Q: What does r²SCAN+rVV10 give for Sn<sub>Al</sub> (site 1 of 2) in InB<sub>2</sub>AlP<sub>4</sub> in Amm2, orthorhombic (1 out of 4)?
A: The substitution energy E<sub>sub</sub> is 2.40 eV.